Calculated properties

crystal & case & theory & remark & adsorption energy of the intact molecule, negative when bound [eV] \\
\hline
amorphous SiO2 with 4.1 OH per nm² & tricarbonyl(trimethylenemethane)ruthenium adsorbed, 1.45 nm² cell & rev-vdW-DF2//r²SCAN+rVV10 & not checked against measurements; one patch of a glass that a learned potential made; the reference surface relaxed to a lower form; the slab has a lower form & -0.73 \\
bare W(110) & butylphosphonic acid adsorbed, 1.13 nm² cell & rev-vdW-DF2//r²SCAN+rVV10 & this method missed its lab check on desorption & -1.74 \\
clean (111) facet of Cu & HfCl4 adsorbed on a full inhibitor layer of methanesulfonic acid (bound by MeSO3H → CH3SO3* + ½ H2; 5.4 per nm²), less one molecule per cell,, surface cell area 1.48 nm² & r²SCAN+rVV10 & not checked against measurements; the inhibitors move aside, over an unknown barrier; the reference layer relaxed to a lower form & -2.21 \\
amorphous Si3N4 with 4.3 NH2 and 4.3 NH per nm² & H2O adsorbed on a full inhibitor layer of trichloro(propyl)silane (bound by Si(nPr)Cl3 + H* → SiC3H7Cl2* + HCl; 2.6 per nm²), 1.16 nm² cell & rev-vdW-DF2//r²SCAN+rVV10 & r2SCAN+rVV10 missed its lab check on layers' densities and losses; one patch of a glass that a learned potential made; the slab has a lower form & -0.30 \\
a-HfO$_{2}$ with an OH site density of 6.7 sites/nm² & MoO2Cl2 adsorbed on a full inhibitor layer of (dimethylamino)trimethylsilane (bound by SiMe3(NMe2) + H* → SiC3H9* + C2H7N; 2.5 per nm²), surface cell area 1.19 nm² & HSE06-D3(BJ)//r²SCAN+rVV10 & not checked against measurements; one patch of a glass that a learned potential made & -1.43 \\
clean (0001) facet of Ru & methoxo(methyl)bis(methylcyclopentadienyl)hafnium adsorbed on a full inhibitor layer of (dimethylamino)trimethylsilane (bound by SiMe3(NMe2) → SiC5H14N* + ½ H2; 1.9 per nm²), surface cell area 1.57 nm² & r²SCAN+rVV10 & not checked against measurements & -0.68 \\
clean (100) surface of TiN & MoOF4 adsorbed on a full inhibitor layer of bis(dimethylamino)dimethylsilane (bound by SiMe2(NMe2)2 → SiC4H12N* + C2H6N*; 1.1 per nm²), surface cell area 1.78 nm² & optB88-vdW//r²SCAN+rVV10 & not checked against measurements; its electronic state is in doubt & -4.51 \\
a-Al$_{2}$O$_{3}$ with an OH site density of 7.2 sites/nm² & tetrakis(ethylmethylamido)hafnium adsorbed, surface cell area 2.22 nm² & r²SCAN+rVV10 & not checked against measurements; includes a surface proton's move; one patch of a glass that a learned potential made; the slab has a lower form & -1.67 \\